Computed values

Li2SnGeS4 (space group I-42m) by r2SCAN meta-GGA → formation energy from the elements -0.9 eV atom⁻¹
monoclinic Ho5SiSe5 (space group C2/m) by r2SCAN meta-GGA → formation energy from the elements -2.0 eV atom⁻¹
cubic Y4PtIn (space group F-43m) by r2SCAN meta-GGA → net magnetic moment μ 0.0 μB/atom
monoclinic Dy2Fe15Co2C (space group C2/m) by r2SCAN+DMFT at 600 K with a fixed double counting → relative change in resistivity for a tenfold reduction in the assumed scattering rate 6 %, κe(600 K) from paramagnetic DMFT 14.0 W/m-K
tetragonal Cu2GaBS4 (space group I-4) by PBEsol, with the gap widened to HSE06's → high-frequency dielectric constant with the band gap corrected to the HSE06 value 6.9, ε_static (Eg widened to the HSE06 value) 9.0
Sr2Cu2ZrS5 (space group C2/m) by r2SCAN+rVV10 → computed bandgap energy 0.2 eV
pyrochlore Er2Pt2O7 by r2SCAN meta-GGA → formation energy from the elements -2.3 eV atom⁻¹
tetragonal Cr3GaN (space group P-4m2) by r2SCAN meta-GGA → bulk modulus 128 GPa
tetragonal Cu2BeGeTe4 (space group I-42m) by r2SCAN+rVV10 → formation energy from the elements -0.2 eV atom⁻¹
orthorhombic HfNb2P (space group Cmcm) by r2SCAN meta-GGA → formation energy from the elements -0.8 eV atom⁻¹
MgV13O18 (space group P1) by Meep, on r2SCAN+U with the gap of HSE06 → wire-grid polarisation extinction ratio for 193 nm light 15.2 dB, pass-axis transmittance of the wire grid at 193 nm 44 %
monoclinic Li5BiS4 (space group P2/m), temperature: 300 by Boltzmann equation in r2SCAN → average relative linewidth ⟨Γ/ω⟩ at 300 K from the r2SCAN phonon Boltzmann equation 50.57 %
rhombohedral Zn4TeSe2S(11-20) surface (space group R3m) by r2SCAN meta-GGA → E_surf 0.3 J/m2
1T-SiS2 (space group P-3m1) by r2SCAN meta-GGA → bulk modulus 35 GPa
hexagonal YPd2Al (space group P63/mmc) by r2SCAN meta-GGA → bulk modulus 113 GPa
monoclinic CaMn2F10 (space group C2) by HSE06 hybrid DFT → maximum on-site magnetic moment 2.40 Bohr magnetons, magnetization 0.00 T, lowest energy among non-FM spin configurations, referenced to FM -3 meV per magnetic atom
triclinic Ba3Ga4O9 (space group P-1) by HSE06 hybrid DFT → computed smallest direct band-gap energy Eg,dir 4.74 eV
Li2HgSiO4 (space group Pmn21), bands: hse06, direction: fastest, kelvin: 600, field: 100, length: 50 by ensemble Monte Carlo (on r2SCAN's valleys corrected by HSE06) → 600 K electron v_avg from x = 0 to 50 nm under an applied field of 100 kV/cm 0.37 10⁷ cm/s, Monte Carlo electron mobility along the field at 600 K 41 cm²/(V s)
monoclinic Zr8C3O2(100) surface (space group C2/m) by r2SCAN meta-GGA → E_surf 1.6 J/m2
RbGdZnO3 (space group Cmcm) by HSE06 hybrid DFT → computed bandgap energy 4.2 eV
MgZn4Se5 (space group I-4), temperature: 300 by r2SCAN meta-GGA → r2SCAN Boltzmann-transport lattice thermal conductivity κl along the best-conducting direction at 300 K 13.17 W/m-K, r2SCAN-BTE orientationally averaged lattice thermal conductivity at 300 K in the isotopically pure limit 13.42 W/m-K, Γ_4ph/Γ_total of heat-carrying phonons at 300 K (r2SCAN, BTE) 13.5 %, mean free path above which phonons carry half of the heat at 300 K (Boltzmann transport, r²SCAN) 213.0 nm, aa component of the lattice thermal conductivity tensor at 300 K (BTE with r2SCAN force constants) 13.17 W/m-K, b-axis lattice thermal conductivity at 300 K from the Boltzmann transport equation with r2SCAN 13.17 W/m-K
tetragonal ThSiTe (space group I4/mmm) by r2SCAN, for the best-conducting or the mean polarisation → energy ħω_pl of the lowest plasma resonance (highest-conductivity or mean polarisation) 1.17 eV
monoclinic Ca2InRuO6 (space group C2/m) by r2SCAN meta-GGA → shear modulus 64 GPa, elastic modulus (E) 169 GPa
hexagonal Gd2PdAs2 (space group P63/mmc) by r2SCAN meta-GGA → formation energy from the elements -1.5 eV atom⁻¹
cubic BaF2 (space group Fm-3m) by DD-RSH-CAM with spin-orbit coupling → computed bandgap energy 12.4 eV [expt.: band gap 10.5 eV]
rhombohedral Zr3O(11-20) surface (space group R-3c) by r2SCAN meta-GGA → E_surf 1.9 J/m2
monoclinic RhV2Se4 (space group C2/m) by HSE06 hybrid DFT → computed bandgap energy 0.0 eV
hexagonal Ca3PtIn3Ge2 (space group P-62m) by the bands' velocities (r2SCAN, with PBEsol's spin-orbit correction) → unscreened plasma frequency ωp from the r²SCAN functional 3.04 eV
cubic Gd3MgO (space group Pm-3m) by r2SCAN, Reuss's bound at 300 K → r2SCAN-calculated K_Reuss at 300 K 62.8 GPa
orthorhombic CaV2O5 (space group Pmmn) by r2SCAN+U → density ρ 3.69 g/cm3, ΔE vs. competing phases -16 meV per atom
Sc2O2Se (space group P63/mmc) by Boltzmann equation in r2SCAN → ratio of coherence conductivity κc to total lattice thermal conductivity κL at 300 K (BTE with the r2SCAN functional) 1.77 %, highest-to-lowest directional ratio of lattice thermal conductivity κl at 300 K obtained by solving the BTE with r2SCAN force constants 1.06, minimum over directions of the r2SCAN lattice thermal conductivity (LTC) at 300 K 12.74 W/m-K, average relative linewidth ⟨Γ/ω⟩ at 300 K from the r2SCAN phonon Boltzmann equation 1.32 %, orientation-averaged phonon thermal conductivity at 300 K from r²SCAN Boltzmann transport calculations 13.23 W/m-K
orthorhombic LaSiH (space group Cmcm) by HSE06 hybrid DFT → computed bandgap energy 0.0 eV